DFT results

Formula, Symmetry, System, Functional, E_vac − E_F [eV]
Cr6O11, P-1, (010) surface, r²SCAN, 5.4
V8Ga, I4/mmm, (301) surface, r²SCAN, 4.6
V2GeC, P63/mmc, (10-10) surface, r²SCAN, 4.0
orthorhombic ZrCuSn, Pnma, (013) facet, r²SCAN, 4.2